First-principles data

F6HfMg (R-3) by LDA (remark: without LO-TO splitting) => top optical phonon 708 cm⁻¹